compound & case & theory & remark & G(reactant complex) − G(separated reactants) at 25 °C [kJ/mol] & G(TS) − ΣG(isolated reactants) for Nb–O bond cleavage at 25 °C [kJ/mol] & ΔGPC relative to isolated reactants (T = 25 °C) [kJ/mol] \\
\hline
reaction of the OH⁻ anion with NbO(OH)2–ONbO(OH)2 (model compound for Nb2O5) that cleaves the Nb–O linkage in water & 3 further explicit waters, etchant at 1 mol/L, hydrolysis & r2SCAN-D4/SMD//B3LYP-D4 & this method missed its lab check; includes the metal's uptake of water; the metal may hold too few waters; forms with a further bridge, which can be much lower, were left out & -81.9 & -30.4 & -35.2 \\